Calculated properties

With r²SCAN+rVV10, we obtain for Ga<sub>4</sub>InSb<sub>5</sub> [R3m, rhombohedral] a vibrational free energy at 200 K of -5 meV atom⁻¹.